When orthorhombic titanium ruthenium germanide (TiRuGe) (Pnma, orthorhombic) is calculated with r2SCAN meta-GGA, the formation energy is -0.6 eV/atom.